BSb [P63mc] by HSE06 → computed smallest direct gap 1.97 eV, computed electronic band gap Eg with SOC included 1.24 eV
FeB3 [P21/m] by r²SCAN → maximum on-site magnetic moment 0.74 Bohr magnetons, magnetisation μ0M 0.00 T, absolute value of the spin polarization at EF 0.00 %, energetic preference for ferromagnetism over the lowest-lying alternative ordering -21 meV per magnetic atom